Simulation summary

formula; space group; theory; lattice constant a [angstrom]; cell length c [angstrom]; density [g/cm3]; average nearest-neighbor distance [angstrom]; smallest first-neighbour distance of silicon [angstrom]; first-shell Si bond distance (max.) [angstrom]
TaSiCSn; P3m1; PBEsol; 3.143; 23.05; 8.580; 2.176; 1.778; 1.926